{"compound": "GaB5N4P2", "space_group": "#156", "method": "PBE+D3(BJ)", "density of states within about 0.4 eV of the Fermi level [states/eV per atom]": 0.156}
{"compound": "ordered Sn0.5Ge0.25Si0.25O2", "space_group": "#47", "system": "under biaxial strain of -1% in the (100) plane", "method": "DFT (PBE)", "mean electron effective mass [electron masses]": 0.20}